Computed values

Task: estimate the HSE06 result for Al6RuTi (P4/mmm, No. 123) (remark: without LO-TO splitting).
Answer: top zone-centre optical mode 387 cm-1

Q: What does PBEsol give for Co3N (tricobalt nitride) (P6322, No. 182)?
A: The electronic DOS in a window of about ±0.2 eV centered on the Fermi energy is 1.204 states/eV per atom, the spin polarisation near the Fermi level is -42.99 % and the largest atomic spin magnetic moment is 0.841 μ_B.

Q: What does rVV10 give for VS2 (vanadium disulfide) (P63/mmc, No. 194)?
A: The net magnetic moment μ is 0.23 μ_B/atom.

Task: estimate the HSE06 result for CCu2 (Fm-3m, No. 225).
Answer: formation enthalpy 1.08 eV per atom